Simulation summary

Compound	Space group	Method	Result
SrZn2Ge2 (strontium zinc germanide)	I4/mmm	r2SCAN meta-GGA	imaginary dielectric function ε2 (interband only) at 3 eV 14; imaginary dielectric function ε2 (interband only) at 5 eV 6.3
Ni5SiTe2	I4/mmm	r2SCAN+rVV10	imaginary dielectric function ε2 (interband only) at 3 eV 6.8; imaginary dielectric function ε2 (interband only) at 5 eV 6.9
TaFe4Ga	F-43m	r2SCAN meta-GGA	imaginary dielectric function ε2 (interband only) at 0.5 eV 68; imaginary dielectric function ε2 (interband only) at 0.75 eV 60; imaginary dielectric function ε2 (interband only) at 1 eV 43; imaginary dielectric function ε2 (interband only) at 1.25 eV 33; imaginary dielectric function ε2 (interband only) at 1.5 eV 36; imaginary dielectric function ε2 (interband only) at 2 eV 22
Sr2Pd3Al4Ge (strontium palladium aluminum germanide)	P-4m2	r2SCAN meta-GGA	imaginary dielectric function ε2 (interband only) at 3 eV 6.1; imaginary dielectric function ε2 (interband only) at 5 eV 5.2
intermetallic Ba2InBi4	I4/mmm	r2SCAN+rVV10	imaginary dielectric function ε2 (interband only) at 0.5 eV 52; imaginary dielectric function ε2 (interband only) at 0.75 eV 32; imaginary dielectric function ε2 (interband only) at 1 eV 27; imaginary dielectric function ε2 (interband only) at 1.25 eV 20; imaginary dielectric function ε2 (interband only) at 1.5 eV 16; imaginary dielectric function ε2 (interband only) at 2 eV 11
PdCu	R-3m	r2SCAN meta-GGA	imaginary dielectric function ε2 (interband only) at 3 eV 9.7; imaginary dielectric function ε2 (interband only) at 5 eV 5.2
Sc2ZrTiO	P4/mmm	r2SCAN meta-GGA	imaginary dielectric function ε2 (interband only) at 3 eV 12; imaginary dielectric function ε2 (interband only) at 5 eV 6.1
YRh3Si2 (yttrium rhodium silicide)	P6/mmm	r2SCAN meta-GGA	imaginary dielectric function ε2 (interband only) at 0.5 eV 36; imaginary dielectric function ε2 (interband only) at 0.75 eV 39; imaginary dielectric function ε2 (interband only) at 1 eV 35; imaginary dielectric function ε2 (interband only) at 1.25 eV 22; imaginary dielectric function ε2 (interband only) at 1.5 eV 18; imaginary dielectric function ε2 (interband only) at 2 eV 18
intermetallic ZrRhCu	Cmcm	r2SCAN meta-GGA	imaginary dielectric function ε2 (interband only) at 0.5 eV 112; imaginary dielectric function ε2 (interband only) at 0.75 eV 47; imaginary dielectric function ε2 (interband only) at 1 eV 29; imaginary dielectric function ε2 (interband only) at 1.25 eV 21; imaginary dielectric function ε2 (interband only) at 1.5 eV 23; imaginary dielectric function ε2 (interband only) at 2 eV 20
intermetallic TiTaMoRu	F-43m	r2SCAN meta-GGA	imaginary dielectric function ε2 (interband only) at 3 eV 26; imaginary dielectric function ε2 (interband only) at 5 eV 18
intermetallic Ca3Mg7Rh4	C2/m	r2SCAN meta-GGA	imaginary dielectric function ε2 (interband only) at 3 eV 8.9; imaginary dielectric function ε2 (interband only) at 5 eV 2.4
ZrTiN2 (zirconium titanium nitride)	P4/mmm	r2SCAN meta-GGA	imaginary dielectric function ε2 (interband only) at 0.5 eV 12; imaginary dielectric function ε2 (interband only) at 0.75 eV 3.9; imaginary dielectric function ε2 (interband only) at 1 eV 2.8; imaginary dielectric function ε2 (interband only) at 1.25 eV 2.6; imaginary dielectric function ε2 (interband only) at 1.5 eV 3.0; imaginary dielectric function ε2 (interband only) at 2 eV 1.2
FeH3 (iron hydride)	Pm-3m	r2SCAN meta-GGA	imaginary dielectric function ε2 (interband only) at 0.5 eV 17; imaginary dielectric function ε2 (interband only) at 0.75 eV 21; imaginary dielectric function ε2 (interband only) at 1 eV 29; imaginary dielectric function ε2 (interband only) at 1.25 eV 25; imaginary dielectric function ε2 (interband only) at 1.5 eV 17; imaginary dielectric function ε2 (interband only) at 2 eV 10
Y2InAs (yttrium indium arsenide)	Cmcm	r2SCAN+rVV10	imaginary dielectric function ε2 (interband only) at 3 eV 11; imaginary dielectric function ε2 (interband only) at 5 eV 8.5
Mg2AuGe (magnesium gold germanide)	Pmmn	r2SCAN meta-GGA	imaginary dielectric function ε2 (interband only) at 0.5 eV 95; imaginary dielectric function ε2 (interband only) at 0.75 eV 89; imaginary dielectric function ε2 (interband only) at 1 eV 66; imaginary dielectric function ε2 (interband only) at 1.25 eV 42; imaginary dielectric function ε2 (interband only) at 1.5 eV 29; imaginary dielectric function ε2 (interband only) at 2 eV 17
SmIr2Si2 (samarium iridium silicide)	I4/mmm	r2SCAN meta-GGA	imaginary dielectric function ε2 (interband only) at 0.5 eV 23; imaginary dielectric function ε2 (interband only) at 0.75 eV 25; imaginary dielectric function ε2 (interband only) at 1 eV 26; imaginary dielectric function ε2 (interband only) at 1.25 eV 25; imaginary dielectric function ε2 (interband only) at 1.5 eV 17; imaginary dielectric function ε2 (interband only) at 2 eV 15
Sc3AgAl3Si2 (scandium silver aluminum silicide)	P-62m	r2SCAN meta-GGA	imaginary dielectric function ε2 (interband only) at 3 eV 14; imaginary dielectric function ε2 (interband only) at 5 eV 9.4
intermetallic LaPt2Zn	Pmmn	r2SCAN meta-GGA	imaginary dielectric function ε2 (interband only) at 0.5 eV 27; imaginary dielectric function ε2 (interband only) at 0.75 eV 24; imaginary dielectric function ε2 (interband only) at 1 eV 22; imaginary dielectric function ε2 (interband only) at 1.25 eV 25; imaginary dielectric function ε2 (interband only) at 1.5 eV 30; imaginary dielectric function ε2 (interband only) at 2 eV 20
Nb2NiSe6	C2/m	r2SCAN+rVV10	imaginary dielectric function ε2 (interband only) at 3 eV 9.6; imaginary dielectric function ε2 (interband only) at 5 eV 11
intermetallic Ru4Rh4Pt	I4/mmm	r2SCAN meta-GGA	imaginary dielectric function ε2 (interband only) at 3 eV 20; imaginary dielectric function ε2 (interband only) at 5 eV 4.5
intermetallic La7Co2Ga2	Cmmm	r2SCAN meta-GGA	imaginary dielectric function ε2 (interband only) at 0.5 eV 65; imaginary dielectric function ε2 (interband only) at 0.75 eV 37; imaginary dielectric function ε2 (interband only) at 1 eV 34; imaginary dielectric function ε2 (interband only) at 1.25 eV 27; imaginary dielectric function ε2 (interband only) at 1.5 eV 24; imaginary dielectric function ε2 (interband only) at 2 eV 22
intermetallic W3Pt11	Amm2	r2SCAN meta-GGA	imaginary dielectric function ε2 (interband only) at 0.5 eV 94; imaginary dielectric function ε2 (interband only) at 0.75 eV 58; imaginary dielectric function ε2 (interband only) at 1 eV 48; imaginary dielectric function ε2 (interband only) at 1.25 eV 42; imaginary dielectric function ε2 (interband only) at 1.5 eV 41; imaginary dielectric function ε2 (interband only) at 2 eV 38
CoAuSb2 (cobalt gold antimonide)	P-3m1	r2SCAN meta-GGA	imaginary dielectric function ε2 (interband only) at 0.5 eV 40; imaginary dielectric function ε2 (interband only) at 0.75 eV 34; imaginary dielectric function ε2 (interband only) at 1 eV 29; imaginary dielectric function ε2 (interband only) at 1.25 eV 27; imaginary dielectric function ε2 (interband only) at 1.5 eV 28; imaginary dielectric function ε2 (interband only) at 2 eV 20
intermetallic Mo2Ir5Pd	Amm2	r2SCAN meta-GGA	imaginary dielectric function ε2 (interband only) at 3 eV 38; imaginary dielectric function ε2 (interband only) at 5 eV 11